Simulation summary

According to G0W0@r2SCAN, Sn3NaSe4 (Cmmm, No. 65) has a narrowing of the bands at the Fermi level by G0W0 from r2SCAN of -1 %, an occupied bandwidth by G0W0 from r2SCAN of 8.38 eV and a quasiparticle weight Z at the Fermi level by G0W0 from r2SCAN of 0.71.
According to G0W0@r2SCAN, Sn3Ca5H (I4/mcm, No. 140) has a narrowing of the bands at the Fermi level by G0W0 from r2SCAN of -10 %, an occupied bandwidth by G0W0 from r2SCAN of 3.13 eV and a quasiparticle weight Z at the Fermi level by G0W0 from r2SCAN of 0.655.
At the G0W0@r2SCAN level, HgCs2SbBr6 (Fm-3m, No. 225) shows a narrowing of the bands at the Fermi level by G0W0 from r2SCAN of -2 %, an occupied bandwidth by G0W0 from r2SCAN of 7.29 eV and a quasiparticle weight Z at the Fermi level by G0W0 from r2SCAN of 0.661.
At the G0W0@r2SCAN level, In4HgTe2Se (P2/m, No. 10) shows a narrowing of the bands at the Fermi level by G0W0 from r2SCAN of -1 %, an occupied bandwidth by G0W0 from r2SCAN of 8.32 eV and a quasiparticle weight Z at the Fermi level by G0W0 from r2SCAN of 0.74.
According to G0W0@r2SCAN, HfSiS (P4/nmm, No. 129) has a narrowing of the bands at the Fermi level by G0W0 from r2SCAN of -4 %, an occupied bandwidth by G0W0 from r2SCAN of 12.48 eV and a quasiparticle weight Z at the Fermi level by G0W0 from r2SCAN of 0.745.
According to G0W0@r2SCAN, Rb2Zn5Sb4 (Cmcm) has a narrowing of the bands at the Fermi level by G0W0 from r2SCAN of -16 %, an occupied bandwidth by G0W0 from r2SCAN of 5.94 eV and a quasiparticle weight Z at the Fermi level by G0W0 from r2SCAN of 0.754.
At the G0W0@r2SCAN level, Sn4KS8 (C2/m, No. 12) shows a narrowing of the bands at the Fermi level by G0W0 from r2SCAN of -6 %, an occupied bandwidth by G0W0 from r2SCAN of 0.42 eV and a quasiparticle weight Z at the Fermi level by G0W0 from r2SCAN of 0.634.
At the G0W0@r2SCAN level, HfLiSe2 (P-3m1, No. 164) shows a narrowing of the bands at the Fermi level by G0W0 from r2SCAN of 2 %, an occupied bandwidth by G0W0 from r2SCAN of 1.12 eV and a quasiparticle weight Z at the Fermi level by G0W0 from r2SCAN of 0.669.
According to G0W0@r2SCAN, SnBa5I5 (C2/m, No. 12) has a narrowing of the bands at the Fermi level by G0W0 from r2SCAN of -4 %, an occupied bandwidth by G0W0 from r2SCAN of 0.42 eV and a quasiparticle weight Z at the Fermi level by G0W0 from r2SCAN of 0.604.
According to G0W0@r2SCAN, ordered CdSn0.5Ge0.5As2 (I-4, No. 82) has a narrowing of the bands at the Fermi level by G0W0 from r2SCAN of -13 %, an occupied bandwidth by G0W0 from r2SCAN of 5.15 eV and a quasiparticle weight Z at the Fermi level by G0W0 from r2SCAN of 0.75.
At the G0W0@r2SCAN level, In3Se2S2 (C2/m) shows a narrowing of the bands at the Fermi level by G0W0 from r2SCAN of -4 %, an occupied bandwidth by G0W0 from r2SCAN of 7.81 eV and a quasiparticle weight Z at the Fermi level by G0W0 from r2SCAN of 0.703.
At the G0W0@r2SCAN level, Hf2Te3 (P63/mmc, No. 194) shows a narrowing of the bands at the Fermi level by G0W0 from r2SCAN of -4 %, an occupied bandwidth by G0W0 from r2SCAN of 7.12 eV and a quasiparticle weight Z at the Fermi level by G0W0 from r2SCAN of 0.677.